With DFT (r2SCAN), we obtain for a substitutional Tc impurity at the Zr site in m-ZrO2 (minimum-energy configuration at every charge state) (remark: not checked against measurements) a relaxation volume (charge 0) of -1.2 Å³.
With HSEsol, we obtain for a substitutional Li impurity at the Zn site adjacent to a substitutional Sn impurity at the Ga site in monoclinic Ga1 In1 O4 Zn1 (P2/m) (ordered-cation model, ground-state structure for each q) (remark: the pair may not be bound; not checked against measurements) a relaxation volume (charge +2, Fermi level at the valence band top) of 12.1 Å³ and a relaxation volume (charge +2, Fermi level at the conduction band bottom) of 19.4 Å³.
With DFT (r2SCAN), we obtain for Ge on Ni's site in Ni2Si (Pnma) (the 4c Ni site whose nearest neighbor is Si at 2.32 Å) a relaxation volume (192-site supercell) of 6.2 Å³, a distance from the defect atom to the nearest Ni atom of 2.38 Å, a displacement of the Ge defect atom from the center of its site of 0.21 Å and a Bader charge of the Ge defect atom of 0.08 e.
With DFT (r2SCAN), we obtain for a H interstitial defect in cubic Al1 Ru1 (Pm-3m) (H at its preferred site, with 2 Ru and 2 Al in its coordination shell) (remark: rough, from a coarse k-mesh) a relaxation volume of 3.1 Å³.
With DD-r²SCAN, we obtain for a substitutional N impurity at the O site adjacent to a H interstitial defect in monoclinic Ga2O3 (minimum-energy configuration at every charge state) (remark: the pair may not be bound; not checked against measurements) a relaxation volume (charge +3, Fermi level at the valence band top) of 7.2 Å³ and a relaxation volume (charge +3, Fermi level at the conduction band bottom) of 28.8 Å³.
Calculations on a Ru interstitial defect in baddeleyite-type HfO2 (minimum-energy configuration at every charge state) with DFT (r2SCAN) (remark: not checked against measurements) yield a relaxation volume (charge 0) of 11.8 Å³, a slope of the formation energy with tensile biaxial strain in the (001) plane (charge 0) of -236 meV/% and a slope of the formation energy with tensile strain under uniaxial stress along [100] (charge 0) of -185 meV/%.
With RPBE, we obtain for a substitutional Re dopant in cubic Ta (Im-3m) (remark: the same calculation in PBEsol missed its lab check) a relaxation volume of -4.5 Å³, a slope of the formation energy with tensile biaxial strain in the (110) plane of 52 meV/% and a slope of the formation energy with tensile strain under uniaxial stress along [100] of 13 meV/%.
Calculations on a Mo interstitial defect in α-Al2O3 (R-3c) (minimum-energy configuration at every charge state) with DFT (r2SCAN) (remark: not checked against measurements) yield a relaxation volume (charge +2, Fermi level at the valence band top) of 20.1 Å³ and a relaxation volume (charge +2, Fermi level at the conduction band bottom) of 36.0 Å³.